Calculated properties

| compound | space group | case | method | remark | result |
|---|---|---|---|---|---|
| epsilon-titanium monoxide | - | (10$\bar{1}$0) surface, d$_{slab}$ = 11.4 Å | r²SCAN | - | mean density of states in a window of roughly ±0.2 eV centred on E$_F$ 0.479 states/eV per atom |
| tetragonal hafnium germanide Hf$_3$Ge$_2$ | P4/mbm, No. 127 | (1 0 0) surface, d$_{slab}$ = 14.2 Å | PBEsol | - | mean density of states in a window of roughly ±0.2 eV centred on E$_F$ 0.809 states/eV per atom |
| monoclinic intermetallic CoCu$_2$ | C2/m, No. 12 | (1 0 0) surface, d$_{slab}$ = 18.4 Å | PBE | - | mean density of states in a window of roughly ±0.2 eV centred on E$_F$ 0.937 states/eV per atom; spin polarization P close to the Fermi level -61.28 %; largest local magnetic moment (spin contribution) 1.548 μB |
| cobalt monosilicide (CoSi) | - | film, in (110) orientation,, ~10 Å thick, outermost Co replaced by Pd | PBE | - | mean density of states in a window of roughly ±0.2 eV centred on E$_F$ 0.647 states/eV per atom |
| monoclinic SnHfSe$_2$Te$_2$ | Pm, No. 6 | 2D sheet, 1L | r2SCAN+D3(BJ) | - | mean density of states in a window of roughly ±0.2 eV centred on E$_F$ 0.163 states/eV per atom |
| orthorhombic Zr$_2$HfCN$_2$ | Imm2, No. 44 | (0 1 0) surface, d$_{slab}$ = 9.2 Å | PBE | - | mean density of states in a window of roughly ±0.2 eV centred on E$_F$ 0.209 states/eV per atom |
| monoclinic intermetallic AgCu$_2$Al$_3$ | P2/m, No. 10 | (1 1 0) surface, d$_{slab}$ = 4.8 Å | r²SCAN | doubtful | mean density of states in a window of roughly ±0.2 eV centred on E$_F$ 0.249 states/eV per atom |
| intermetallic CdIn$_2$ | - | film, in (001) orientation,, ~8 Å thick ({111} of the parent cubic lattice), outermost In replaced by Ga | LDA (VWN)+SOC | doubtful: the k-mesh, or the interpolation on it, may be too coarse | mean density of states in a window of roughly ±0.2 eV centred on E$_F$ 0.730 states/eV per atom |
| L12 Fe3Pt | Pm-3m | (111) surface, 4.3 Å film | r²SCAN | - | mean density of states in a window of roughly ±0.2 eV centred on E$_F$ 0.874 states/eV per atom; spin polarization P close to the Fermi level -70.31 %; largest local magnetic moment (spin contribution) 3.193 μB |
| Ni | Fm-3m | (110) surface, 18.4 Å film | PBEsol | - | mean density of states in a window of roughly ±0.2 eV centred on E$_F$ 1.694 states/eV per atom; spin polarization P close to the Fermi level -81.11 %; largest local magnetic moment (spin contribution) 0.788 μB |
| tetragonal ZrTi$_2$CN$_2$ | I4mm, No. 107 | (1 1 0) surface, d$_{slab}$ = 4.4 Å | r²SCAN | - | mean density of states in a window of roughly ±0.2 eV centred on E$_F$ 0.463 states/eV per atom |
| MnP-type platinum silicide | - | (0 0 1) surface, d$_{slab}$ = 14.8 Å | PBEsol | - | mean density of states in a window of roughly ±0.2 eV centred on E$_F$ 0.352 states/eV per atom |
| cubic intermetallic PdRu$_3$ | Pm$\bar{3}$m, No. 221 | (1 1 1) surface, d$_{slab}$ = 13.1 Å | r2SCAN+rVV10 | doubtful | mean density of states in a window of roughly ±0.2 eV centred on E$_F$ 1.237 states/eV per atom |
| hexagonal germanium (Ge) | P6$_3$/mmc, No. 194 | (10$\bar{1}$0) surface, d$_{slab}$ = 10.3 Å | PBEsol | doubtful: the cells may differ in a second way, such as a distortion that only some of them made, so their differences needn't come from the stated change | mean density of states in a window of roughly ±0.2 eV centred on E$_F$ 0.334 states/eV per atom |
| orthorhombic ordered NiGe$_{0.5}$Si$_{0.5}$ | Pmc2$_1$, No. 26 | (0 1 0) surface, d$_{slab}$ = 11.2 Å | LDA | - | mean density of states in a window of roughly ±0.2 eV centred on E$_F$ 0.484 states/eV per atom |
| B2 WTa | - | (1 1 0) surface, d$_{slab}$ = 9.2 Å | r²SCAN | - | mean density of states in a window of roughly ±0.2 eV centred on E$_F$ 0.807 states/eV per atom |
| monoclinic niobium tungsten selenide NbWSe$_4$ | Cm, No. 8 | 2D sheet, 3-layer | PBE+D3(BJ) | - | mean density of states in a window of roughly ±0.2 eV centred on E$_F$ 0.507 states/eV per atom |
| monoclinic ordered Ge$_{0.5}$SiSn$_{0.5}$C | Cm, No. 8 | (0 1 0) surface, d$_{slab}$ = 5.2 Å | PBE | - | mean density of states in a window of roughly ±0.2 eV centred on E$_F$ 0.418 states/eV per atom |
| epsilon-Cu3Sn | Pmmn | - | PBE | - | mean density of states in a window of roughly ±0.2 eV centred on E$_F$ 0.262 states/eV per atom |
| EuF2 | Fm-3m | (111) surface, 10.0 Å film | PBEsol | doubtful | mean density of states in a window of roughly ±0.2 eV centred on E$_F$ 0.377 states/eV per atom; spin polarization P close to the Fermi level 87.99 % |
| intermetallic CaAg | - | film, in (001) orientation,, ~14 Å thick, outermost Ag replaced by Au | r²SCAN | - | mean density of states in a window of roughly ±0.2 eV centred on E$_F$ 0.576 states/eV per atom |
| ZrTi2N3 | Immm | (001) surface, 9.2 Å film | LDA | - | mean density of states in a window of roughly ±0.2 eV centred on E$_F$ 0.367 states/eV per atom |
| monoclinic yttrium niobium selenide YNbSe$_4$ | P2/m, No. 10 | 2D sheet, 3-layer | PBE+D3(BJ) | - | mean density of states in a window of roughly ±0.2 eV centred on E$_F$ 0.186 states/eV per atom |
| ruthenium monophosphide (RuP) | - | film, in (100) orientation,, ~8 Å thick, outermost P replaced by As | PBE | - | mean density of states in a window of roughly ±0.2 eV centred on E$_F$ 0.783 states/eV per atom |